Simulation summary

## Ga8ZnSc2 (space group P4/mmm)
DFT-r2SCAN results
elastic constant (C11): 122 GPa
elastic constant (C12): 34.8 GPa
elastic constant (C13): 74.5 GPa
elastic constant (C33): 86.3 GPa
elastic constant (C44): 31.7 GPa
elastic constant (C66): 29.2 GPa

## TiMn3La4O12 (space group P-1)
r²SCAN+U results
elastic constant (C24): 15.5 GPa
elastic constant (C25): -0.7 GPa
elastic constant (C26): 1.0 GPa
elastic constant (C34): 1.2 GPa
elastic constant (C35): 3.0 GPa
elastic constant (C36): -11.7 GPa

## Ca2Te2O7 (space group Cm)
DFT-r2SCAN results
remark: elastically unstable
elastic constant (C11): 190 GPa
elastic constant (C12): 14.8 GPa
elastic constant (C13): 27.4 GPa
elastic constant (C22): 39.7 GPa
elastic constant (C23): 4.3 GPa
elastic constant (C33): 90.6 GPa

## Ag2Pd9Hf (space group P4/mmm)
DFT-r2SCAN results
elastic constant (C11): 206 GPa
elastic constant (C12): 149 GPa
elastic constant (C13): 146 GPa
elastic constant (C33): 204 GPa
elastic constant (C44): 80.7 GPa
elastic constant (C66): 79.9 GPa

## Ga3Ni2Ba (space group Cmcm)
DFT-r2SCAN results
elastic constant (C44): 67.5 GPa
elastic constant (C55): 52.4 GPa
elastic constant (C66): 42.0 GPa

## Pd2Pt4Cu (space group C2/m)
DFT-r2SCAN results
elastic constant (C46): 6.2 GPa

## TaMgCa2O6 (space group P21/c)
DFT-r2SCAN results
elastic constant (C46): 0.4 GPa

## CaRuP2O8 (space group C2/m)
DFT-r2SCAN results
elastic constant (C46): -17.8 GPa

## C6H5N2NaO6 (space group C2)
r²SCAN+rVV10 results
elastic constant (C44): 6.4 GPa
elastic constant (C55): 11.2 GPa
elastic constant (C66): 8.0 GPa
elastic constant (C15): 19.1 GPa
elastic constant (C25): -1.4 GPa
elastic constant (C35): 0.8 GPa

## Ga3Sr2 (space group Cmcm)
DFT-r2SCAN results
elastic constant (C11): 66.4 GPa
elastic constant (C12): 24.3 GPa
elastic constant (C13): 17.3 GPa
elastic constant (C22): 68.7 GPa
elastic constant (C23): 21.5 GPa
elastic constant (C33): 97.2 GPa

## Y15Si9C (space group P63mc)
DFT-r2SCAN results
elastic constant (C11): 176 GPa
elastic constant (C12): 38.1 GPa
elastic constant (C13): 41.0 GPa
elastic constant (C33): 97.0 GPa
elastic constant (C44): 53.8 GPa

## Au2Ba13 (space group P-1)
DFT-r2SCAN results
elastic constant (C24): -0.6 GPa
elastic constant (C25): -0.9 GPa
elastic constant (C26): -2.7 GPa
elastic constant (C34): 0.0 GPa
elastic constant (C35): 1.8 GPa
elastic constant (C36): 0.5 GPa

## Sr2Cr2O7 (space group C2/m)
r²SCAN+U results
elastic constant (C44): 34.3 GPa
elastic constant (C55): 40.0 GPa
elastic constant (C66): 20.4 GPa
elastic constant (C15): -13.3 GPa
elastic constant (C25): 21.6 GPa
elastic constant (C35): 5.1 GPa

## cubic Na3PSe4 (space group I-43m)
DFT-r2SCAN results
elastic constant (C11): 40.8 GPa
elastic constant (C12): 14.6 GPa
elastic constant (C44): 3.8 GPa

## ordered Ba0.5Ca1.5Au (space group C2/m)
DFT-r2SCAN results
elastic constant (C44): 10.4 GPa
elastic constant (C55): 8.0 GPa
elastic constant (C66): 17.1 GPa
elastic constant (C15): 2.1 GPa
elastic constant (C25): 2.4 GPa
elastic constant (C35): -2.1 GPa

## Nb3Mo2Fe (space group Cmmm)
DFT-r2SCAN results
elastic constant (C11): 289 GPa
elastic constant (C12): 184 GPa
elastic constant (C13): 125 GPa
elastic constant (C22): 289 GPa
elastic constant (C23): 126 GPa
elastic constant (C33): 342 GPa

## Fe2Y2Si2B (space group C2/m)
DFT-r2SCAN results
elastic constant (C46): -8.2 GPa

## GaPdCaBa (space group R3m)
r²SCAN+rVV10 results
elastic constant (C11): 45.1 GPa
elastic constant (C12): 36.0 GPa
elastic constant (C13): 12.8 GPa
elastic constant (C33): 22.3 GPa
elastic constant (C44): 5.1 GPa
elastic constant (C14): 2.8 GPa

## ZnPt6Sc (space group P4/mmm)
DFT-r2SCAN results
elastic constant (C11): 314 GPa
elastic constant (C12): 180 GPa
elastic constant (C13): 185 GPa
elastic constant (C33): 312 GPa
elastic constant (C44): 114 GPa
elastic constant (C66): 107 GPa

## C10H8Ag3ClN2O4S2 (space group C2/c)
r²SCAN+rVV10 results
elastic constant (C11): 44.9 GPa
elastic constant (C12): 17.0 GPa
elastic constant (C13): 21.1 GPa
elastic constant (C22): 46.7 GPa
elastic constant (C23): 12.2 GPa
elastic constant (C33): 26.9 GPa

## Zn2In2Ga3 (space group C2/m)
DFT-r2SCAN results
elastic constant (C46): 0.4 GPa

## Ru2SrC2 (space group Fddd)
DFT-r2SCAN results
elastic constant (C44): 60.0 GPa
elastic constant (C55): 95.3 GPa
elastic constant (C66): 84.7 GPa

## Ni4Zr3Ge4 (space group Immm)
DFT-r2SCAN results
elastic constant (C44): 93.3 GPa
elastic constant (C55): 89.2 GPa
elastic constant (C66): 115 GPa

## Mn3Fe2VP6O24 (space group P1)
r²SCAN+U results
elastic constant (C45): 0.1 GPa
elastic constant (C46): 9.8 GPa
elastic constant (C56): -0.5 GPa

## ZnCuP2O7 (space group P-1)
DFT-r2SCAN results
elastic constant (C45): -5.7 GPa
elastic constant (C46): 8.4 GPa
elastic constant (C56): -3.5 GPa

## Lu2Te3 (space group Fddd)
r²SCAN+rVV10 results
elastic constant (C44): 22.9 GPa
elastic constant (C55): 31.5 GPa
elastic constant (C66): 23.5 GPa

## AuSiP (space group R3m)
DFT-r2SCAN results
elastic constant (C11): 135 GPa
elastic constant (C12): 28.7 GPa
elastic constant (C13): 44.2 GPa
elastic constant (C33): 368 GPa
elastic constant (C44): 19.2 GPa
elastic constant (C14): 3.1 GPa

## HfZr3Sb4 (space group R3)
DFT-r2SCAN results
elastic constant (C15): -0.2 GPa

## RuMg23La6 (space group Fm-3m)
DFT-r2SCAN results
elastic constant (C11): 60.9 GPa
elastic constant (C12): 28.8 GPa
elastic constant (C44): 29.8 GPa

## Mg4GeS6 (space group Cc)
DFT-r2SCAN results
elastic constant (C44): 21.7 GPa
elastic constant (C55): 22.2 GPa
elastic constant (C66): 22.1 GPa
elastic constant (C15): -3.7 GPa
elastic constant (C25): 0.1 GPa
elastic constant (C35): 0.5 GPa

## Sr2Zn3Si (space group Fmmm)
DFT-r2SCAN results
elastic constant (C11): 52.5 GPa
elastic constant (C12): 31.2 GPa
elastic constant (C13): 27.8 GPa
elastic constant (C22): 99.1 GPa
elastic constant (C23): 27.8 GPa
elastic constant (C33): 100 GPa

## Zr2NiAl (space group P-1)
DFT-r2SCAN results
elastic constant (C44): 61.9 GPa
elastic constant (C55): 48.4 GPa
elastic constant (C66): 20.9 GPa
elastic constant (C14): 23.3 GPa
elastic constant (C15): 7.1 GPa
elastic constant (C16): 1.2 GPa